Computed values

Crystal, Space group, Case, Theory, Computed band gap [eV]
Ag-Cu compound Ag₇Cu₃, C2/m, -, TASK, 0.00
VHf₂S₂Se₄, Cm, using the Hf₂TaS₂Se₄ cell parameters, r2SCAN+D3(BJ), 0.00
Ti4MoIr3, I4/mmm, on the lattice of Hf4MoIr3, r2SCAN, 0.00
β-MoSi2, P6222, +3% uniaxial strain along [0001], HSE06, 0.65
PtVS₃Se, P3m1, antiferromagnetic order between adjacent (0001) planes, HSE06+D3(BJ), 0.00
Mn-Cu-Pt-Ni compound Mn₃CuPtNi₇, Pmmm, -, PBEsol+DMFT, 0.00
lead zirconate, Amm2, -, HSE06, 3.69
C₄H₉N₇, P2₁/m, -, HSE06+D3(BJ), 6.63
C4H6I2N2Zn, Cmcm, -, HSE06+D3(BJ), 5.07
Ni2SiO4, Fd-3m, +2% biaxial strain in the (001) plane, HSE06, 4.49
calcium silver tin arsenide (Ca₃Ag₂Sn₂As₄), P3̄m1, +1% biaxial strain parallel to (0001), HSE06, 0.00
La₄SbP₂Te, P2/m, -, HSE06, 0.00
C₇H₅P, Pc, -, HSE06+D3, 3.80
NpAlGa, P63/mmc, -, HSE06, 0.00
BiCa₈PTe₄Br₂, C222, -, CAM-B3LYP, 4.00
Mg₂STe, Fdd2, -, HSEsol, 3.23
titanium indium oxide (Ti₃InO), Cmcm, -, r2SCAN, 0.00
barium gadolinium niobate, Fm3̄m, -, r2SCAN+SOC, 3.25
AlGa₆N₂P₅, Cm, -, HSE06, 1.73
Pt₂CaGeSi, P4/nmm, -, HSE06, 0.00
RePt2SSe5, P3m1, -, HSE06, 0.00
MgGaSiN3, Cc, -, GLLB-SC, 5.71
HgB₂GeO₆, R3̄, -, LDA, 2.21
C₁₄H₁₂Cl₆Si₂, P1̄, -, DD-PBE0, 6.79